Computed values

Crystal; Symmetry; Functional; Result
rocksalt lutetium bismuthide; -; r2SCAN+rVV10; distance between the nearest lutetium and bismuth atoms 3.08 angstrom
monoclinic Ti7Bi3; C2/m, monoclinic; r²SCAN; "distance between the nearest titanium and bismuth atoms 2.87 angstrom; shortest Ti–Ti distance 2.87 angstrom"
CrFe3Ni12; P4/mmm; r²SCAN; "distance between the nearest iron and nickel atoms 2.46 angstrom; shortest Ni–Ni distance 2.48 angstrom; distance between the nearest chromium and nickel atoms 2.49 angstrom"
Li2BiSbSe4; P2/m; r²SCAN; "distance between the nearest lithium and selenium atoms 2.81 angstrom; distance between the nearest antimony and selenium atoms 2.89 angstrom; distance between the nearest bismuth and selenium atoms 2.94 angstrom"